Compound; Space group; Theory; Remark; top zone-centre optical mode [cm^-1]
Rb2AuBr3Cl; Amm2; MACE-MPA-0 (machine-learned potential); without LO-TO splitting; 201